Calculated properties

With DFT (r2SCAN), we obtain for an O atom (bonded to 2 In, 1 Ga and 1 Zn; 3.31 Å from the defect) at an O vacancy (charge +2; the missing O was bonded to 1 In, 1 Ga and 1 Zn; nearest metals Zn at 2.0 Å, Ga at 2.3 Å, In at 2.5 Å, Ga at 3.1 Å and Ga at 3.3 Å) in amorphous InGaZnO<sub>4</sub> (remark: such values missed their lab check; a learned potential made the glass) a C_Q(¹⁷O) of 3.89 MHz and an asymmetry η<sub>Q</sub> of the quadrupole coupling tensor of 0.27.